DFT results

compound & symmetry & method & lowest Γ-point phonon frequency excluding acoustic modes (imaginary reported as negative) [cm-1] \\
\hline
MnAg3Se4 & I-42m & GGA-PBEsol & 18.01 \\
V2MoS6 & C2/m & rVV10 & -68.87 \\
HfN4TiZr2 & P-6m2 & MACE-MPA-0 (machine-learned potential) & 106.1 \\
CaIn2Pd & Cmcm & MACE-MPA-0 (machine-learned potential) & 63.04 \\
Au2RhZn3 & P4/mmm & PET-OMat-S (machine-learned potential) & 45.57 \\
N3Nb2Ti & P-6m2 & GGA-PBEsol & 166.5 \\
COTi2 & I4_1/amd & GGA-PBEsol & 230.3 \\
Au3Ba2 & R-3m & PET-OMAD-S (machine-learned potential) & 49.38 \\
Sr2CaMg3 & P4/mmm & GGA-PBEsol & 68.62 \\
Mn6SiV5 & Cmmm & PET-OMat-S (machine-learned potential) & 168.9 \\
CrV4 & R-3m & GGA-PBEsol & 221.4 \\
Pd2AuCuSn4 & P-3m1 & GGA-PBEsol & 58.78 \\